Comparing methods with experiment: density

1T-TiTe2
- calculated, r2SCAN+D3: 6.2 g/cm³
- calculated, r2SCAN+rVV10: 6.14 g/cm³
- calculated, r2SCAN+D4: 6.06 g/cm³
- calculated, optB86b-vdW: 6.34 g/cm³
- calculated, GGA-PBE: 5.87 g/cm³
- calculated, GGA-PBEsol: 6.606 g/cm³
- calculated, DFT-LDA: 6.82 g/cm³
- calculated, r²SCAN: 5.82 g/cm³
- experiment: 6.26 g/cm³ (CdI2 type, X-ray diffraction)
- experiment: 6.24 g/cm³
- experiment: 6.34 g/cm³ (hexagonal)
- experiment: 6.28 g/cm³

NHS7 (Pnma)
- calculated, r2SCAN+rVV10: 2.05 g/cm³
- experiment: 2.01 g/cm³ (orthorhombic, 293 K)

6H-RbMgCl3 (P63/mmc)
- calculated, r2SCAN+rVV10: 2.87 g/cm³
- experiment: 2.77 g/cm³ (6H, single crystal)

potassium ferricyanide (K3Fe(CN)6), 1M polytype
- calculated, r²SCAN: 1.88 g/cm³
- experiment: 1.84 g/cm³ (monoclinic)
- experiment: 1.89 g/cm³ (monoclinic)

TlZrF5 (P21/c)
- calculated, r2SCAN+rVV10: 6.35 g/cm³
- calculated, r²SCAN: 6.18 g/cm³
- experiment: 6.12 g/cm³ (single crystal)

Dy3Ru4Al12 (P63/mmc)
- calculated, r²SCAN: 6.39 g/cm³
- experiment: 6.3 g/cm³ (Gd3Ru4Al12 type, single crystal, 298 K)

GdBN2 (R-3c)
- calculated, r²SCAN: 7.09 g/cm³
- calculated, r2SCAN+rVV10: 7.16 g/cm³
- experiment: 7.06 g/cm³ (rhombohedral, X-ray density, X-ray diffraction)

NaBa4Ge3S10Cl (P63)
- calculated, r2SCAN+rVV10: 3.76 g/cm³
- experiment: 3.823 g/cm³ (hexagonal, from X-ray cell)